Calculated properties

Calculations on anglesite (PbSO4) in Pnma with HSE06 yield a calculated Eg^dir of 5.90 eV, a calculated Eg (with SOC) of 5.06 eV and a calculated smallest same-k valence-to-conduction gap with SOC of 5.30 eV. Calculations on Li6BeO4 in P6_3mc with r²SCAN yield a calculated Eg^dir of 5.78 eV. Calculations on LiCu2UCl8 in P-1 with HSE06 yield a calculated Eg^dir of 1.58 eV. Calculations on Cr2S2BrCl in Pmm2 with HSE06 yield a calculated Eg^dir of 1.81 eV. Calculations on Tl2ZnVF6 in Fm-3m with r2SCAN+U yield a calculated Eg^dir of 1.57 eV and a calculated Eg (with SOC) of 1.40 eV. Experiment gives BeO (P63mc) a band gap of 10.6 eV. Calculations on beta-BeO with GW (G0W0@r2SCAN) yield a calculated Eg^dir of 10.78 eV, a quasiparticle weight at the valence band maximum of 0.83 and a Z(CBM) of 0.87. Calculations on Ba2(O2)F6 in P-1 with r²SCAN yield a calculated Eg^dir of 1.36 eV. In experiments on InP3O9 (phase not stated), the band gap is 5.6 eV. With HSE06, we obtain for C-type InP3O9 a calculated Eg^dir of 6.65 eV and a calculated Eg (with SOC) of 6.65 eV. Calculations on C12H6N4 in P2_1/c with HSE06 yield a calculated Eg^dir of 4.27 eV and a calculated Eg (with SOC) of 4.14 eV. With HSE06, we obtain for Ba2Ti2F11 in P3221 a calculated Eg^dir of 0.49 eV. Calculations on C6H11BrN2O in P-1 with r2SCAN+rVV10 yield a calculated Eg^dir of 3.15 eV. Calculations on C11H10O3 in P2_1 with HSE06 yield a calculated Eg^dir of 2.68 eV and a calculated Eg (with SOC) of 2.65 eV. Calculations on BiGaSe3 in Ama2 with HSE06 yield a calculated Eg^dir of 1.98 eV, a calculated Eg (with SOC) of 1.48 eV and a calculated smallest same-k valence-to-conduction gap with SOC of 1.58 eV. With HSE06, we obtain for Ca2Al2O5 in Ima2 a calculated Eg^dir of 5.30 eV and a calculated Eg (with SOC) of 5.30 eV. Calculations on C14H4N4O2S2 in P2_1/c with HSE06 yield a calculated Eg^dir of 2.15 eV and a calculated Eg (with SOC) of 2.11 eV. Calculations on FrBi(CO3)2 in C2/c with HSE06 yield a calculated Eg^dir of 5.78 eV, a calculated Eg (with SOC) of 4.86 eV and a calculated smallest same-k valence-to-conduction gap with SOC of 4.88 eV. Calculations on C5H6N2O2S in P-1 with HSE06 yield a calculated Eg^dir of 3.75 eV and a calculated Eg (with SOC) of 3.60 eV. With HSE06, we obtain for VHP2O7 in P2_1 a calculated Eg^dir of 3.18 eV. Measurements on BaIrO3 (9R, C2/m) find an optical gap of 0.15 eV (single crystal, approximate, gap opening below the 180 K magnetic transition). With HSE06, we obtain for monoclinic BaIrO3 in C2/m a calculated Eg^dir of 0.53 eV. Calculations on C10H18O2 in P2_1 with HSE06 yield a calculated Eg^dir of 5.47 eV and a calculated Eg (with SOC) of 5.43 eV. With HSE06, we obtain for Cu2NiTi3S8 in R-3m a calculated Eg^dir of 0.13 eV. Calculations on Cs2Pa2S5 in Cmce with HSE06 yield a calculated Eg^dir of 0.73 eV. Calculations on NiPaF6 in Fm-3m with HSE06 yield a calculated Eg^dir of 3.80 eV. Calculations on Rb3Fe2Cl8 in C2/m with HSE06 yield a calculated Eg^dir of 0.10 eV. Calculations on Tl4Ru2OCl10 in I4/mmm with HSE06 yield a calculated Eg^dir of 1.47 eV. With HSE06, we obtain for K10PbHf3Mo12O48 in R-3 a calculated Eg^dir of 4.06 eV, a calculated Eg (with SOC) of 4.03 eV and a calculated smallest same-k valence-to-conduction gap with SOC of 4.03 eV. With HSE06, we obtain for (NH4)2MnCl6 in I4/m a calculated Eg^dir of 1.92 eV. With HSE06, we obtain for C14H14BrF3O2 in P-1 a calculated Eg^dir of 4.82 eV and a calculated Eg (with SOC) of 4.78 eV. Calculations on Ba3SiO5 in P-43m with HSE06 yield a calculated Eg^dir of 4.43 eV and a calculated Eg (with SOC) of 4.41 eV. Calculations on C32H32N2 in P-1 with HSE06 yield a calculated Eg^dir of 3.32 eV and a calculated Eg (with SOC) of 3.27 eV. Calculations on Cs3Sc2Cl9 in R-3c with HSE06 yield a calculated Eg^dir of 5.40 eV and a calculated Eg (with SOC) of 5.40 eV. With r2SCAN+rVV10, we obtain for Rb3La2ErSe6 in C2/m (remark: 4f levels left out) a calculated Eg^dir of 2.74 eV.